Computed values

At the r²SCAN level, the Pd$_4$Cu$_3$Al$_2$(1 0 7) surface (space group I4/mmm) shows a work function of 4.76 eV. According to r²SCAN, the Fe$_9$ZnGe$_2$(1 1 3) surface (space group P4/mmm) has a work function of 4.71 eV. At the r²SCAN level, the Zr$_2$CBi(0001) surface (space group P6$_3$/mmc) shows a work function of 4.70 eV. According to r²SCAN, the ThSc$_2$Co$_9$(11-20) surface (space group R-3m) has a work function of 3.93 eV. At the r2SCAN+rVV10 level, the (11-20) surface of 1T-GeTe2 (space group P-3m1) shows a work function of 4.89 eV. At the r2SCAN+rVV10 level, the FeSi-type ZrSb(1 0 0) surface shows a work function of 4.10 eV. According to PBEsol, the Sr$_7$In$_3$N$_2$(1 0 0) surface (space group Cmmm) has a work function of 2.75 eV. According to r²SCAN, the Sc$_6$Ni$_2$N(1 0 -4) surface (space group P2$_1$/c) (treated as non-magnetic) has a work function of 3.44 eV. At the r²SCAN level, the (10-2) surface of Pd5B (space group P21/c) shows a work function of 4.43 eV. At the r2SCAN+rVV10 level, the Ba$_7$Bi$_3$O$_2$(1 1 0) surface (space group I4/mmm) shows a work function of 2.16 eV. At the r2SCAN+rVV10 level, the SrPdPtAs$_2$(3 0 2) surface (space group P2$_1$/c) shows a work function of 3.89 eV. According to r²SCAN, the spinel CoCr$_2$O$_4$(1 0 0) surface has a work function of 4.29 eV.